LaNiRhSn2 (P4/nmm) | PBEsol+DMFT | highest long-lived on-site d-electron moment in the paramagnetic (PM) phase 0.047 μ_B | instantaneous d-shell moment (maximum over sites) 1.182 μ_B | ratio of the quasiparticle effective mass to the band mass 1.119